First-principles data

| Crystal | Symmetry | Functional | Bulk modulus B0 [GPa] |
|---|---|---|---|
| Mg3WN3 | Cmcm | PET-MAD-S 1.6 (machine-learned potential) | 117 |
| ordered Hg0.25Cd0.25Zn0.5Te | P-4m2 | DFT-PBEsol | 46 |